DFT results

formula & space group & case & functional & remark & result \\
\hline
Ru(0001), with a quarter layer of O in hcp hollows (2×2) & - & surface Ru atom (bonded to H and 9 Ru; 1.2 Å below the adsorbate-free surface's top heavy atom) beside the adsorbed product of the step H2O → OH* + H* (H2O dissociates at a bond to H), coverage 0.99 per nm² & PBEsol ΔSCF on r2SCAN+rVV10 geometries & the product may have lower forms & Fermi-referenced Ru 3d5/2 XPS binding energy calibrated to a single measured peak 279.55 eV; Ru 3d5/2 relative binding energy (substrate line set to zero) -0.44 eV \\
diamond cubic silicon & Fd-3m & substitutional Ba (Ba_Si) & hybrid DFT (HSE06) & - & shortest Ba–Si bond length, q = +1 2.85 angstrom; displacement of Ba from the lattice site in charge state +1 1.18 angstrom; shortest Ba–Si bond length, q = 0 2.87 angstrom; displacement of Ba from the lattice site in charge state 0 1.19 angstrom; shortest Ba–Si bond length, q = -1 3.00 angstrom; displacement of Ba from the lattice site in charge state -1 1.19 angstrom \\
*Ti(C2H4)(CH3)Cl2 → *Ti(CH3)Cl2 + *C2H4 on the Al-terminated (110) facet of Al3Ti & - & - & harmonic transition-state theory on rev-vdW-DF2 & this method missed its lab check on barriers & log10 of the rate constant of the forward reaction in s⁻¹ at 200 °C 7.6; log10 of the rate constant of the forward reaction in s⁻¹ at 300 °C 8.7; log10 of the rate constant of the forward reaction in s⁻¹ at 400 °C 9.4; 300 °C reverse rate constant per site at unit coverages, log10(k/s⁻¹) 12.1 \\
the reaction Ni(dmap)2* → Ni(CH3N(CH3)CH2C(CH3)O)(dmap)* + H* on Ni/Si-terminated NiSi(111) & - & dmap: 1-dimethylamino-2-propoxide & harmonic transition-state theory on optB88-vdW//rev-vdW-DF2 & the same calculation in rev-vdW-DF2 missed its lab check on barriers & log10 of the rate constant of the forward reaction in s⁻¹ at 200 °C 5.4; log10 of the rate constant of the forward reaction in s⁻¹ at 300 °C 6.9; log10 of the rate constant of the forward reaction in s⁻¹ at 400 °C 8.0; 300 °C reverse rate constant per site at unit coverages, log10(k/s⁻¹) -7.7; reactive sticking coefficient at 300 °C (log10) 0.0 \\
pentatitanium trisilicide & P63/mcm & O trapped at a vacancy of Ti, the lowest of the inequivalent Ti sites, O next to 5 Ti, including the vacancy's formation, O taken from H2O with release of H2, removed Ti referred to the pure element & DFT (r2SCAN) & not checked against measurements; a site further from the vacancy may bind it more & heat of solution without zero-point correction 0.26 eV; ZPE-corrected solution energy 0.03 eV \\
tungsten disilicide & I4/mmm & (102) face, outer planes as cut: Si/W/Si/Si at depths of 0.0/0.4/0.8/1.2 Å, axes: 3.2 × 3.2 × 7.9 Å & r2SCAN+rVV10//rev-vdW-DF2 & not checked against measurements & surface energy σ 2.8 J m⁻² \\
Al on N's site in a stack of amorphous HfO2 between TiN(001) electrodes with 5.2 more O per nm² & - & interface 1, 0.7 Å from the electrode's outermost plane, site bonded to 1 Hf and 5 Ti, 8.6×10¹³ /cm² & hybrid DFT (HSE06) & one site in one model; the defect moves or rebonds away from this site; includes another atom's leaving its site & Bader charge on Al 2.01 e \\
beta-Si3N4 & P63/m & Ce on Si's site & hybrid DFT (HSE06) & less sure for a partly filled d or f shell; the host's gap may be too narrow; not checked against measurements & acceptor ionization energy (0/-) 3.05 eV; charge-state transition level (0/-) under the CBM 2.72 eV \\